{"compound": "BiIn4Sn", "space_group": "Pmma", "method": "DFT-r2SCAN", "plasma frequency [eV]": 6.31, "rms Fermi velocity [×10⁵ m/s]": 10.1, "resistivity times mean free path [×10⁻¹⁶ Ω m²]": 13.2, "lowest plasma frequency [eV]": 5.25, "highest plasma frequency [eV]": 7.02, "resistivity times mean free path along best axis [×10⁻¹⁶ Ω m²]": 10.9}
{"compound": "CaSb4O4(SO4)2(OH)2·2H2O", "space_group": "C2/c", "method": "r2SCAN+rVV10", "nearest neighbours (H–O) [Å]": 0.98, "nearest neighbours (S–O) [Å]": 1.47, "nearest neighbours (Sb–O) [Å]": 1.97, "nearest neighbours (Ca–O) [Å]": 2.39}
{"compound": "C22H18N4O4", "space_group": "P-1", "method": "r2SCAN+rVV10", "gap slope with pressure [meV/GPa]": 37.5, "calculated gap slope with log volume [eV]": -0.60, "calculated least direct gap slope with log volume [eV]": -0.73, "hydrostatic bulk modulus [GPa]": 15.9}
{"compound": "CoLuScSi2", "space_group": "C2/m", "method": "DFT-r2SCAN", "states at the Fermi level per eV per atom of its element (Lu 5d)": 0.66, "states at the Fermi level per eV per atom of its element (Lu 4f)": 0.003, "states at the Fermi level per eV per atom of its element (Sc 3d)": 0.46, "states at the Fermi level per eV per atom of its element (Co 3d)": 0.65, "states at the Fermi level per eV per atom of its element (Si 3p)": 0.17}
{"compound": "HfNiGe", "space_group": "F-43m", "method": "DFT-r2SCAN", "mean electron effective mass [m_e]": 0.64}
{"compound": "C6H8N2O2S", "space_group": "P-1", "method": "r2SCAN+rVV10", "nearest neighbours (H–N) [Å]": 1.03, "nearest neighbours (C–H) [Å]": 1.09, "nearest neighbours (C–O) [Å]": 1.22, "nearest neighbours (C–N) [Å]": 1.36, "nearest neighbours (C–S) [Å]": 1.65}
{"compound": "O17Si5SrYb4", "space_group": "P2_1/m", "method": "DFT-r2SCAN", "nearest neighbours (Si–O) [Å]": 1.61, "nearest neighbours (Yb–O) [Å]": 2.18, "nearest neighbours (Sr–O) [Å]": 2.52}
{"compound": "LaAu11Ga", "space_group": "C2/m", "method": "DFT-r2SCAN", "electrons per atom (filled shells, Ga 4s)": 1.3, "band centre from the Fermi level (filled shells, Ga 4s) [eV]": -7.30, "electrons per atom (filled shells, Ga 4p)": 2.5, "band centre from the Fermi level (filled shells, Ga 4p) [eV]": -4.26}
{"compound": "Al3Au4Sn", "space_group": "Pmm2", "method": "DFT-r2SCAN", "reflectance (450 nm) [%]": 69, "reflectance (550 nm) [%]": 70, "reflectance (633 nm) [%]": 71, "reflectance (650 nm) [%]": 72}
{"compound": "CaNiSi", "space_group": "C2/m", "method": "DFT-r2SCAN", "unscreened plasma energy of free electrons [eV]": 3.61, "least unscreened plasma energy over polarisations [eV]": 1.92, "lowest plasmon [eV]": 13.72, "plasmonic quality −ε1/ε2 at 633 nm": 0.21, "sunlight absorbed by an opaque piece [%]": 48, "daylight through a 10 nm film [%]": 39}
{"compound": "MnO6Sc2V", "space_group": "P1", "method": "r2SCAN+U", "formation energy [eV/atom]": -3.10}
{"compound": "Al5Pd2Sr", "space_group": "Immm", "method": "DFT-r2SCAN", "volume [Å³/atom]": 18.9}